DFT results

Compound, Space group, Method, Remark, Lattice constant a [Å], Lattice constant b [Å], Lattice constant c [Å]
monoclinic nickel bismuth fluoride (NiBiF5), No. 15, r2SCAN, not the ground state, 9.156, 6.632, 7.716